First-principles data

At the r2SCAN level, MgZn2O3 in P-3m1 shows an orientation-averaged phonon thermal conductivity at 300 K of 8.998 W/mK, a phonon thermal conductivity perpendicular to the c-axis at 300 K of 9.592 W/mK, a κph ∥ c at 300 K of 7.811 W/mK and an isotropic average of the lattice thermal conductivity tensor at 300 K in the absence of isotopic disorder of 9.165 W/mK.
According to PET-MAD-S 1.6 (machine-learned potential), NPdZr2 in P63/mmc, no. 194 has an incompressibility of 153 GPa.
According to PBEsol, BaCuZn in P-6m2, no. 187 has an average volume per atom of 25 Å3/atom.
According to r2SCAN, ILiO6Ti2 in R3, no. 146 has an average volume per atom of 11 Å3/atom.